First-principles data

With PBE, we obtain for In$_{2}$Ga$_{3}$AlN$_{6}$ (#6) (-1.5% isotropic strain within the (001) plane) a strain energy per atom of 6.488 meV/atom and an average of the two in-plane principal stresses (tension taken as positive) of -5.304 GPa.